Within PBEsol on rescaled r2SCAN geometries, O trapped at a vacancy of N in Ta5N6 [P63/mcm] (O next to 5 Ta and 1 N, including the vacancy's formation, O taken from H2O with release of H2, removed N referred to the pure element) (remark: not checked against measurements; the real crystal is probably full of vacancies, unlike this ideal one) is found to have a solution energy without ZPE correction of 1.64 eV and a ZPE-corrected solution energy (ZPE from r2SCAN) of 1.41 eV.
One N2 molecule in amorphous HfAl2O5 network (lowest-energy interstitial site of one cell, centre 0.98 Å from the nearest pristine host atom, shortest contact with the host N···Hf 2.36 Å) was studied in rev-vdW-DF2 on r2SCAN+rVV10 geometries (remark: not checked against measurements; a learned potential made the glass; bonds of the glass change; for the intact gas, which may also react with the glass), where its solution energy E_sol (gas-phase reference, negative = bound) equals 0.89 eV.
Within PBEsol on rescaled r2SCAN geometries, the bound N–vacancy pair, with the vacancy on the Si site, in titanium silicide (Ti5Si3) [P63/mcm] (Si vacancy creation plus N insertion beside 4 Ti, chemical potentials set by N2 gas and pure silicon) (remark: not checked against measurements; a site further from the vacancy may bind it more) is found to have a solution energy without ZPE correction of 1.07 eV and a ZPE-corrected solution energy (ZPE from r2SCAN) of 1.05 eV.
La substituting for W (LaW) in tungsten nitride (WN) [Pm-3m] was studied in PBEsol on r2SCAN geometries (remark: not checked against measurements), where its solution energy of La relative to bulk La and bulk W equals 4.12 eV.
Y substituting for Ti (YTi) in titanium nitride (TiN) [Fm-3m] was studied in optB86b-vdW on r2SCAN geometries (remark: not checked against measurements), where its solution energy of Y relative to bulk Y and bulk Ti equals 1.52 eV.
Within r²SCAN, Mg in an interstitial position (Mg_i) in tantalum carbide (TaC) [Fm-3m] (remark: not checked against measurements) is found to have an E_sol(Mg) vs. bulk Mg of 9.72 eV.
Rh substituting for vanadium (Rh_V) in vanadium nitride (VN) [P-6m2] (rich limits from the elemental reference phases or the onset of spontaneous vacancy formation, neglecting secondary compound phases) was studied in RPBE on r2SCAN geometries (remark: not checked against measurements), where its heat of solution of bulk rhodium at the V-rich limit equals 4.32 eV and its heat of solution of bulk rhodium at the N-rich limit equals 2.37 eV.
Within DD-PBE0 on r2SCAN geometries, an extra Ir atom in amorphous SiOₓ with x = 1.5 (charge -1, Fermi level at mid-gap, mean over cells' lowest sites) (remark: not checked against measurements; the glass is a bond-switching model) is found to have a solution energy relative to an isolated Ir atom of -4.67 eV.